AMSET without the carriers' screening of phonons (r²SCAN's bands fitted to HSE06's, with spin-orbit coupling) predicts that As2CdHgP2 in No. 76 (temperature: 600, bands: hse06, carriers: electrons, doping: 19) has a thermoelectric power from AMSET for 10¹⁹ electrons/cm³ at 600 K of -182 μV/K, an AMSET power factor at 600 K and optimal electron doping of 10.0 μW/(cm K²), a peak n-type thermoelectric power factor S²σ at 600 K along the most favorable axis, from AMSET of 13.4 μW/(cm K²), a ratio of the maximum n-type power factor along the best axis to the worst-axis power factor at the same carrier concentration (AMSET, 600 K) of 2.1 and a peak dimensionless figure of merit for electron carriers at 600 K with an assumed phonon thermal conductivity κ_ph of 0.35. AMSET without the carriers' screening of phonons (r²SCAN's bands fitted to HSE06's, with spin-orbit coupling) predicts that BaC2Ni in No. 76 (temperature: 600, bands: hse06, carriers: electrons, doping: 19) has a thermoelectric power from AMSET for 10¹⁹ electrons/cm³ at 600 K of -449 μV/K, an AMSET power factor at 600 K and optimal electron doping of 11.2 μW/(cm K²), a peak n-type thermoelectric power factor S²σ at 600 K along the most favorable axis, from AMSET of 13.4 μW/(cm K²), a ratio of the maximum n-type power factor along the best axis to the worst-axis power factor at the same carrier concentration (AMSET, 600 K) of 1.8 and a peak dimensionless figure of merit for electron carriers at 600 K with an assumed phonon thermal conductivity κ_ph of 0.52. AMSET without the carriers' screening of phonons (r²SCAN's bands fitted to HSE06's, with spin-orbit coupling) predicts that Sn2Se3 in Pnma (temperature: 600, bands: hse06, carriers: electrons, doping: 19) has a thermoelectric power from AMSET for 10¹⁹ electrons/cm³ at 600 K of -424 μV/K, an AMSET power factor at 600 K and optimal electron doping of 18.7 μW/(cm K²), a peak n-type thermoelectric power factor S²σ at 600 K along the most favorable axis, from AMSET of 23.8 μW/(cm K²), a ratio of the maximum n-type power factor along the best axis to the worst-axis power factor at the same carrier concentration (AMSET, 600 K) of 2.3 and a peak dimensionless figure of merit for electron carriers at 600 K with an assumed phonon thermal conductivity κ_ph of 0.75. AMSET without the carriers' screening of phonons (r²SCAN's bands fitted to HSE06's, with spin-orbit coupling) gives Cu2AgSnP7 in P21/m (temperature: 600, bands: hse06, carriers: electrons, doping: 19) a thermoelectric power from AMSET for 10¹⁹ electrons/cm³ at 600 K of -429 μV/K.